First-principles data

vanadyl arsenate(001) surface [P1, #1] / r2SCAN (remark: may be polar) / surface energy: 0.27 J/m2